## Mg2Si (P-62m), neutral Si vacancy (site 1 of 2), 54-atom cell, Mg-rich
DFT (r2SCAN) results
formation energy: 1.1 eV

## Fe2GeO5 (Cmcm)
DFT (r2SCAN) results
lattice constant a: 3.723 Å
lattice constant b: 9.853 Å
lattice constant c: 9.703 Å
density: 4.932 g/cm³
mean distance to the nearest neighbour: 1.888 Å
shortest distance between two atoms: 1.827 Å

## GaMgZn (C2/m), (100) slab, 11.3 Å slab
DFT (LDA) results
calculated band gap: 0.0 eV

## AsS3Sc4 (I4/mmm), (100) slab, 13.1 Å slab
BEEF-vdW results
remark: doubtful
density of states within about 0.2 eV of the Fermi level: 0.605 states/eV per atom

## CuC3NH4I (P-1), sheet, 1 layer
r²SCAN+D4+SOC results
ionization potential: 4.4 eV

## L21 InPt2Sc, (110) slab, 9.2 Å slab
hybrid DFT (HSE06) results
calculated band gap: 0.0 eV

## α-AgGaO2, Sb_{Ag} defect, substitution level 1/7
SCAN+rVV10 results
remark: doubtful
net spin moment of the cell: 0.291 μB
largest spin moment on one atom: 0.053 μB

## BaLa2S5Zn (I4/mcm), Hf_{La} defect, substitution level 1/8
PBEsol+U results
remark: doubtful
net spin moment of the cell: 0.097 μB
largest spin moment on one atom: 0.035 μB

## PPdS (P213)
hybrid DFT (HSE06) results
density of states within about 0.4 eV of the Fermi level: 0.367 states/eV per atom

## Pd (Fm-3m), Ta substituting for Pd, 1.85% Ta
DFT (r2SCAN) results
density of states within about 0.4 eV of the Fermi level: 1.585 states/eV per atom

## AlAsCaO (P63mc)
DFT (PBEsol) results
remark: without LO-TO splitting
highest zone-center phonon frequency: 769 cm⁻¹

## AlGa2Sr2 (C2/m), Cu_{Ga} defect (9-fold site), substitution level 1/12
DFT (r2SCAN) results
density of states within about 0.4 eV of the Fermi level: 0.466 states/eV per atom